DFT results

## V8Al in I4/mmm
r²SCAN results
normalized volume derivative of the magnetic moment, (V/M)(dM/dV): 8.26
K: 138 GPa

## La3Fe2Cu2Si4 in Immm
r²SCAN results
normalized volume derivative of the magnetic moment, (V/M)(dM/dV): 1.01
K: 92.3 GPa

## Zr5Mn4Ni in P4/mmm
r²SCAN results
normalized volume derivative of the magnetic moment, (V/M)(dM/dV): 0.84
K: 91.3 GPa

## WMnFe in R-3m
r²SCAN results
normalized volume derivative of the magnetic moment, (V/M)(dM/dV): 2.41
K: 202 GPa